Calculated properties

* a-InGaZnO4, O atom (bonded to 1 In, 1 Ga and 1 Zn; 3.94 Å from the defect) at interstitial H (charge -1; as a hydroxyl; nearest metals Zn at 2.6 Å, Zn at 2.7 Å, In at 2.7 Å, In at 2.9 Å and Zn at 3.4 Å): LAK on r2SCAN geometries (remark: such values missed their lab check; a learned potential made the glass; it may ionize in a larger cell; metals trap two of the electrons, and in HSE06 such forms are almost never as stable as charge +1) C_Q (e²qQ/h) of ¹⁷O 5.27 MHz
* non-crystalline In-Zn oxide of metal composition In:Zn = 1:3, O atom (bonded to 2 In and 2 Zn; 2.64 Å from the defect) at an O vacancy (charge +2; the missing O was bonded to 1 In and 4 Zn; nearest metals Zn at 2.0 Å, Zn at 2.0 Å, In at 2.3 Å, Zn at 2.8 Å and Zn at 2.9 Å): HSE06 on r2SCAN geometries (remark: such values missed their lab check; a learned potential made the glass; the sign means little, as η is near 1) C_Q (e²qQ/h) of ¹⁷O -3.12 MHz
* amorphous In-Ga-Zn oxide (In:Ga:Zn = 1:1:2), O atom (bonded to 2 Ga and 1 Zn at 1.85 to 2.04 Å), defect-free, quenched sample 6: r2SCAN with semicore states (remark: such values missed their lab check; a learned potential made the glass) C_Q (e²qQ/h) of ¹⁷O 5.86 MHz
* non-crystalline In–Ga–Zn oxide with [In]:[Ga]:[Zn] = 3:1:1, O atom (bonded to 4 In; 3.12 Å from the defect) at an O vacancy holding two H (charge +2; as one H on metal and a hydroxyl; the missing O was bonded to 1 In and 3 Zn; nearest metals In at 2.0 Å, Zn at 2.1 Å, Zn at 2.3 Å, Zn at 2.8 Å and Zn at 3.1 Å): LAK on r2SCAN geometries (remark: such values missed their lab check; a learned potential made the glass) C_Q (e²qQ/h) of ¹⁷O -2.40 MHz
* non-crystalline In–Ga–Zn oxide with [In]:[Ga]:[Zn] = 2:1:1, O atom (bonded to 2 In, 1 Ga and 1 Zn; 2.93 Å from the defect) at an O vacancy (charge +2; the missing O was bonded to 2 In, 1 Ga and 1 Zn; nearest metals In at 2.1 Å, Zn at 2.4 Å, Ga at 2.4 Å, In at 2.7 Å and In at 3.5 Å): HSE06 on r2SCAN geometries (remark: such values missed their lab check; a learned potential made the glass; the structure isn't a minimum in HSE06) C_Q (e²qQ/h) of ¹⁷O -1.27 MHz
* amorphous In-Ga-Zn oxide (In:Ga:Zn = 1:3:2), O atom (bonded to 2 Ga and 1 Zn; 3.53 Å from the defect) at interstitial H (charge +1; as a hydroxyl; nearest metals Ga at 2.4 Å, Zn at 2.5 Å, Ga at 2.9 Å, In at 3.0 Å and In at 3.0 Å): LAK on r2SCAN geometries (remark: such values missed their lab check; a learned potential made the glass) C_Q (e²qQ/h) of ¹⁷O 5.62 MHz
* non-crystalline Ga-Zn oxide of metal composition Ga:Zn = 1:5, O atom (bonded to 4 Zn at 1.91 to 2.02 Å) (the lower in coupling of 2 such), melt-quench model no. 2, without defects: r2SCAN with semicore states (remark: such values missed their lab check; a learned potential made the glass) C_Q (e²qQ/h) of ¹⁷O -1.88 MHz
* non-crystalline In-Ga oxide of metal composition In:Ga = 1:2, O atom (bonded to 3 Ga; 2.65 Å from the defect) at interstitial H (charge -1; as H on metal; nearest metals Ga at 1.5 Å, Ga at 2.2 Å, Ga at 2.8 Å, Ga at 3.1 Å and Ga at 3.7 Å): LAK on r2SCAN geometries (remark: such values missed their lab check; a learned potential made the glass; usually not the lowest form at this charge; includes a lasting rearrangement of the glass) C_Q (e²qQ/h) of ¹⁷O 4.75 MHz
* non-crystalline Ga-Zn oxide of metal composition Ga:Zn = 2:1, O atom (bonded to 3 Ga and 1 Zn; 3.51 Å from the defect) at an O vacancy (charge +2; the missing O was bonded to 2 Ga and 2 Zn; nearest metals Ga at 1.8 Å, Zn at 2.3 Å, Zn at 2.6 Å, Ga at 2.6 Å and Zn at 3.0 Å): HSE06 on r2SCAN geometries (remark: such values missed their lab check; a learned potential made the glass; includes a lasting rearrangement of the glass; the sign means little, as η is near 1) C_Q (e²qQ/h) of ¹⁷O 2.69 MHz
* amorphous In-Ga-Zn oxide (In:Ga:Zn = 1:1:4), O atom (bonded to 1 In and 3 Zn at 1.98 to 2.05 Å), defect-free, quenched sample 3: LAK on r2SCAN geometries (remark: such values missed their lab check; a learned potential made the glass) C_Q (e²qQ/h) of ¹⁷O 1.78 MHz
* a-Ga2O3, O atom (bonded to 4 Ga; 2.38 Å from the defect) at an O vacancy holding two H (charge +2; as one H on metal and a hydroxyl; the missing O was bonded to 3 Ga; nearest metals Ga at 1.8 Å, Ga at 1.9 Å, Ga at 2.2 Å, Ga at 2.8 Å and Ga at 2.9 Å): HSE06 on r2SCAN geometries (remark: such values missed their lab check; a learned potential made the glass) C_Q (e²qQ/h) of ¹⁷O 3.92 MHz
* non-crystalline In–Ga–Zn oxide with [In]:[Ga]:[Zn] = 3:1:2, O atom (bonded to 1 Ga and 3 Zn; 2.72 Å from the defect) at interstitial H (charge -1; as H on metal; nearest metals In at 1.7 Å, Zn at 2.4 Å, Zn at 2.4 Å, Zn at 2.5 Å and In at 2.8 Å): HSE06 on r2SCAN geometries (remark: such values missed their lab check; a learned potential made the glass; usually not the lowest form at this charge) C_Q (e²qQ/h) of ¹⁷O -1.93 MHz
* non-crystalline In–Ga–Zn oxide with [In]:[Ga]:[Zn] = 2:1:3, O atom (bonded to 2 In, 1 Ga and 1 Zn; 3.79 Å from the defect) at interstitial H (charge -1; as a hydroxyl; nearest metals Zn at 2.4 Å, Ga at 2.5 Å, In at 2.7 Å, In at 2.7 Å and In at 2.7 Å): LAK on r2SCAN geometries (remark: such values missed their lab check; a learned potential made the glass; metals trap two of the electrons, and in HSE06 such forms are almost never as stable as charge +1; includes a lasting rearrangement of the glass) C_Q (e²qQ/h) of ¹⁷O -1.71 MHz
* non-crystalline In–Ga–Zn oxide with [In]:[Ga]:[Zn] = 5:1:6, O atom (bonded to 3 In and 2 Zn; to 3 In and 1 Zn without the defect; 2.42 Å from the defect) at an O vacancy holding one H (charge +1; as H on metal; the missing O was bonded to 2 In and 2 Zn; nearest metals Zn at 2.0 Å, In at 2.3 Å, Zn at 2.4 Å, In at 2.5 Å and Zn at 2.9 Å): r2SCAN meta-GGA (remark: such values missed their lab check; a learned potential made the glass) C_Q (e²qQ/h) of ¹⁷O 1.87 MHz, η (EFG) 0.38
* non-crystalline In–Ga–Zn oxide with [In]:[Ga]:[Zn] = 2:2:1, O atom (bonded to 2 In, 1 Ga and 1 Zn; 3.63 Å from the defect) at interstitial H (charge -1; as H on metal; nearest metals Zn at 1.9 Å, In at 1.9 Å, In at 2.1 Å, In at 3.2 Å and In at 3.3 Å): LAK on r2SCAN geometries (remark: such values missed their lab check; a learned potential made the glass; usually not the lowest form at this charge) C_Q (e²qQ/h) of ¹⁷O -0.86 MHz
* non-crystalline In–Ga–Zn oxide with [In]:[Ga]:[Zn] = 1:2:1, O atom (bonded to 1 In, 2 Ga and 1 Zn; 2.62 Å from the defect) at an O vacancy holding two H (charge 0; as two H on metals; the missing O was bonded to 1 In, 2 Ga and 1 Zn; nearest metals Ga at 1.8 Å, Ga at 2.1 Å, In at 2.1 Å, Zn at 2.6 Å and Zn at 3.6 Å): HSE06 on r2SCAN geometries (remark: such values missed their lab check; a learned potential made the glass) C_Q (e²qQ/h) of ¹⁷O 2.04 MHz